Calculated properties

Calculations on cubic HgMg3Se4 (P-43m, #215) with PBEsol yield a hole mass (harmonic mean over directions) of 0.351 m_e, a shear modulus (Hill average) of 14.64 GPa, a Young's modulus (Hill average) of 39.90 GPa, an elastic constant C11 of 59.47 GPa and an elastic constant C12 of 43.03 GPa.
Calculations on orthorhombic Ag2GeSiSe4 (Fmm2, #42) with MN15-L yield a hole mass (harmonic mean over directions) of 0.592 m_e.
With rev-vdW-DF2, we obtain for trigonal Sn2SrTe3 (P-3m1, #164) a hole mass (harmonic mean over directions) of 0.133 m_e, a shear modulus (Hill average) of 24.81 GPa, a Young's modulus (Hill average) of 61.58 GPa, an elastic constant C11 of 70.15 GPa and an elastic constant C12 of 17.62 GPa.
Calculations on trigonal Mg5BaP4 (P-3m1, #164) with LDA yield a hole mass (harmonic mean over directions) of 0.279 m_e.
With LDA, we obtain for Rb2ZnH4 (I4/mmm) a hole mass (harmonic mean over directions) of 0.477 m_e, a shear modulus (Hill average) of 15.15 GPa, a Young's modulus (Hill average) of 37.84 GPa, an elastic constant C11 of 50.90 GPa and an elastic constant C12 of 21.93 GPa.
With PBEsol, we obtain for NaLaAuP (F-43m) a hole mass (harmonic mean over directions) of 0.571 m_e, a shear modulus (Hill average) of 24.50 GPa, a Young's modulus (Hill average) of 65.24 GPa, an elastic constant C11 of 111.9 GPa and an elastic constant C12 of 40.84 GPa.
With r²SCAN+D3(BJ)-ATM, we obtain for monoclinic GaAl3SiO8 (Cm, #8) (remark: doubtful) a hole mass (harmonic mean over directions) of 4.992 m_e.
Calculations on Ca2BiIO6 (R3) with r2SCAN yield a hole mass (harmonic mean over directions) of 0.395 m_e.
With LDA, we obtain for rhombohedral In2ScYN4 (R3m, #160) a hole mass (harmonic mean over directions) of 0.419 m_e.
Calculations on BaRaCaWO6 (F-43m) with PBEsol+D3(BJ) (remark: doubtful) yield a hole mass (harmonic mean over directions) of 2.122 m_e.
Calculations on rhombohedral TiAs2S6 (R3, #146) with r²SCAN+D3(BJ)-ATM yield a hole mass (harmonic mean over directions) of 1.451 m_e.
With AM05, we obtain for hexagonal AuScO2 (P63/mmc, #194) (+0.5% biaxial strain in the (0001) plane) a hole mass (harmonic mean over directions) of 0.650 m_e.
With rVV10, we obtain for monoclinic CaGe3S4 (Pm, #6) a hole mass (harmonic mean over directions) of 0.241 m_e, a shear modulus (Hill average) of 23.26 GPa, a Young's modulus (Hill average) of 59.48 GPa, a Poisson's ratio (Hill average) of 0.278 and a longitudinal speed of sound in a polycrystal of 4.607 km/s.
Calculations on rhombohedral RhRbS2 (R3m, #160) with PBEsol yield a hole mass (harmonic mean over directions) of 1.238 m_e, a shear modulus (Hill average) of 36.87 GPa, a Young's modulus (Hill average) of 94.37 GPa, an elastic constant C11 of 138.9 GPa and an elastic constant C12 of 54.35 GPa.
Calculations on rhombohedral Bi2LaNaO6 (R3, #146) with PBEsol yield a hole mass (harmonic mean over directions) of 1.172 m_e, a shear modulus (Hill average) of 40.14 GPa, a Young's modulus (Hill average) of 105.5 GPa, an elastic constant C11 of 176.9 GPa and an elastic constant C12 of 90.09 GPa.
Calculations on rhombohedral Pt3SO5 (R3, #146) with LDA yield a hole mass (harmonic mean over directions) of 1.841 m_e.
With MS1, we obtain for rhombohedral PbLiF3 (R3m, #160) a hole mass (harmonic mean over directions) of 1.506 m_e.
Calculations on rhombohedral La4SrBa2O9 (R3, #146) with BEEF-vdW (remark: doubtful) yield a hole mass (harmonic mean over directions) of 3.085 m_e.
With SCAN+rVV10, we obtain for SnGeSSe (R3m) a hole mass (harmonic mean over directions) of 0.227 m_e.
Calculations on monoclinic Zn2CaSrTe2O10 (C2, #5) with PBEsol yield a hole mass (harmonic mean over directions) of 1.969 m_e and a highest zone-centre vibration of the computed cell of 758.2 cm⁻¹.
With rev-vdW-DF2, we obtain for ScNbO4 (C2/c) (remark: doubtful) a hole mass (harmonic mean over directions) of 2.401 m_e.
Calculations on tetragonal Sn2BaS3 (I4/mmm, #139) with MN15-L yield a hole mass (harmonic mean over directions) of 0.136 m_e.
Calculations on orthorhombic InLaSe2 (Pmn21, #31) with r2SCAN yield a hole mass (harmonic mean over directions) of 0.320 m_e.
Calculations on orthorhombic HfSi2GeO8 (Cmm2, #35) with r2SCAN yield a hole mass (harmonic mean over directions) of 1.743 m_e.